Calculated properties

Compound & Space group & Case & Method & Computed largest spacing between adjacent energy levels near the Fermi level [eV] & Computed HOMO-LUMO gap [eV] \\
\hline
SnSi$_5$C$_4$Ge$_2$ & R3, rhombohedral & Sb$_\text{Ge}$ (next to 3 Si and 1 Sn), 1 in 4 & r2SCAN meta-GGA & 0.388 & 0.000 \\